| Formula | System | Theory | Shortest bond from adsorbate F to surface C [Å] |
|---|---|---|---|
| atomic F adsorbed on a free sheet of graphene | coverage 0.77 per nm² | r2SCAN+rVV10 | 1.52 |